At the HSE06 + transition-state theory with r2SCAN prefactors level, H_i defect in amorphous In-Mg oxide, cation ratio In:Mg = 5:1 (model 4 (145 atoms/cell)) (remark: a learned potential made the glass; the activation energy is too high, to judge by measurements on In-Ga-Zn oxides) shows an E_a of defect diffusion in charge state +1, 100–400 °C of 0.92 eV and a log10 D_0 (cm²/s), q = +1, 100–400 °C of -1.6.